Computed values

Within GGA-PBEsol, SnSi2Ge3 (space group Cm, No. 8) (-1% biaxial strain in the (001) plane) is found to have an elastic strain energy of 2.102 meV per atom and an average in-plane normal stress (+ tensile, − compressive) of -1.452 GPa.
Within GGA-PBEsol, Zn4TaNbN6 (space group Cm, No. 8) is found to have a direction-averaged optical dielectric constant of 7.381 and an isotropically averaged refractive index n(λ → ∞) of 2.717.
RuCuZn (space group P4/nmm, No. 129) was studied in MS-B86bl, where its heat of formation equals -0.06 eV atom⁻¹.
Ga4Al2N4SbP (space group Cm, No. 8) (+1.5% biaxial strain in the (100) plane) was studied in SOGGA, where its cell volume per atom equals 14.6 A^3/atom.
AgGaCl4 (silver tetrachlorogallate) (space group I-4, No. 82) was studied in GGA-PBEsol (remark: without LO-TO splitting), where its highest-frequency Γ mode without LO–TO splitting equals 355 cm-1.
Y2NBi (space group P4/nmm, No. 129) (-1% biaxial strain in the (110) plane) was studied in AM05, where its theoretical energy gap equals 0.00 eV.
AgCuCdSiSe4 (space group I-4, No. 82) (+3.6% uniaxial strain along [110]) was studied in SevenNet-0 (machine-learned potential), where its lowest zone-center optical phonon frequency (negative if imaginary) equals 36.32 cm-1.
Within GGA-PBEsol, Sc3Cu2Zn3 (space group P-62m) is found to have an electronic density of states near the Fermi level (within about 0.2 eV) of 0.847 states/eV per atom.
KPF6 (potassium hexafluorophosphate) (space group Fm-3m, No. 225) was studied in PET-MAD-S 1.6 (machine-learned potential), where its heat of formation equals -3.01 eV atom⁻¹. Experiment gives KPF6 (phase not stated) a formation enthalpy of -2337 kJ/mol.
InGaB2N4 (space group Amm2, No. 38) was studied in r2SCAN meta-GGA (remark: without LO-TO splitting), where its highest-frequency Γ mode without LO–TO splitting equals 944 cm-1.
Si2CGe (space group P63mc, No. 186) was studied in DFT-LDA, where its electronic density of states near the Fermi level (within about 0.2 eV) equals 0.184 states/eV per atom.
CrPt5 (space group P-62m) was studied in GGA-PBEsol (remark: not the ground state), where its ρ equals 19.38 g cm⁻³, its average nearest-neighbor distance equals 2.727 Å, its lattice parameter a equals 4.737 Å, its c-axis lattice parameter equals 4.529 Å and its mean distance between the platinum site and the 12 closest atoms equals 2.749 Å.
Hf4Au4InGa3 (space group P-43m, No. 215) was studied in HSE06 hybrid DFT, where its lattice parameter a equals 6.286 Å, its ρ equals 12.20 g cm⁻³, its average nearest-neighbor distance equals 2.707 Å, its shortest Ga–X distance (X in the first shell) equals 2.708 Å and its d_max from Ga to its first coordination shell equals 2.708 Å.
Within GGA-PBEsol, GeSi6C (space group R3m, No. 160) (at 15 GPa) is found to have a lowest zone-center optical phonon frequency (negative if imaginary) of 50.45 cm-1.
SrCdF4 (space group Cmc21, No. 36) was studied in HSE06+BSE, where its ground-state direct-exciton binding energy equals 1.279 eV, its energy of the first bright exciton equals 4.750 eV and its 589 nm refractive index with excitonic contributions included equals 1.585.
Ta5Ru (space group C2/m, No. 12) was studied in r2SCAN meta-GGA, where its theoretical energy gap equals 0.00 eV.
Cs2KMoBr6 (space group Fm-3m) was studied in PBEsol+SOC, where its total magnetic moment per atom equals 0.30 μ_B/atom.
Sr2EuAl (space group P4mm, No. 99) was studied in HSE06 hybrid DFT, where its total magnetic moment per atom equals 1.79 μ_B/atom.
GeF4 (space group I-43m) (at 6 GPa) was studied in HSE06+D3 (remark: without LO-TO splitting), where its highest-frequency Γ mode without LO–TO splitting equals 771 cm-1.
Within vdW-DF3-opt1, Ga2AlBP4 (space group P3m1, No. 156) is found to have a cell volume per atom of 18.1 A^3/atom.
Within r2SCAN meta-GGA, Sr2GeO4 (space group I4/mmm) (+1.5% biaxial strain in the (001) plane, other dimensions held) is found to have an average nearest-neighbor distance of 2.089 Å, a shortest Ge–X distance (X in the first shell) of 1.894 Å and a d_max from Ge to its first coordination shell of 1.949 Å.
Within DSH+SOC, Rb2LuGaCl6 (space group R-3, No. 148) is found to have a theoretical energy gap of 5.93 eV.
Rh4As4Se3S (space group Cm, No. 8) was studied in r2SCAN meta-GGA, where its cell volume per atom equals 17.9 A^3/atom.
Within HSE06 hybrid DFT, D019 titanium trialuminide is found to have a cell volume per atom of 15.6 A^3/atom.
Zn5Se2S2Te (space group Imm2, No. 44) was studied in r2SCAN meta-GGA, where its direction-averaged optical dielectric constant equals 6.353 and its isotropically averaged refractive index n(λ → ∞) equals 2.521.
Within SevenNet-0 (machine-learned potential), Fe6CoNi2Si3 (space group Imm2) is found to have a Hill shear modulus of 38.12 GPa, a Young's modulus E in the Hill approximation of 106.8 GPa, a highest Γ-point phonon frequency of the simulation cell of 343.7 cm-1, a mixing enthalpy with respect to F-43m Fe2CoSi and F-43m Fe2NiSi of -4.474 meV per atom, a ν_VRH of 0.400 and a v_L (polycrystal) of 5.550 km s⁻¹.
Ru3Cu (space group Pmmm, No. 47) was studied in GGA-PBEsol, where its lowest zone-center optical phonon frequency (negative if imaginary) equals 133.1 cm-1, its dimensionless electron–phonon coupling λ_el-ph equals 0.729 and its electron MFP at 300 K equals 3.101 nm.
Within HSE06 hybrid DFT, ordered Ga0.5Al0.5N (space group Pmmn, No. 59) is found to have a theoretical energy gap of 3.52 eV.
LaAuS2 (space group Pnnm, No. 58) was studied in GGA-PBEsol, where its isotropically averaged refractive index n(λ → ∞) equals 2.852.
C (carbon) (space group Fd-3m, No. 227) (-1% uniaxial strain along [110]) was studied in GGA-PBEsol, where its lowest zone-center optical phonon frequency (negative if imaginary) equals 1310 cm-1, its lattice thermal conductivity at 300 K, averaged over x, y and z equals 2449 W m⁻¹ K⁻¹ and its direction-averaged lattice contribution to the thermal conductivity at 300 K with every element isotopically pure equals 3359 W m⁻¹ K⁻¹. Measurements on unstrained C (diamond, Fd-3m) find a thermal conductivity of 2000 W/(m K) (type I).
Sn2SiS3Se3 (space group P3m1) was studied in DD-r2SCANH, where its theoretical minimum vertical band gap equals 1.966 eV.
Within HSE06 hybrid DFT, RuGe (space group R-3m, No. 166) (on the lattice of PtGe) is found to have an electronic density of states near the Fermi level (within about 0.2 eV) of 1.063 states/eV per atom and an average band velocity magnitude at E_F of 3.346 10⁵ m/s.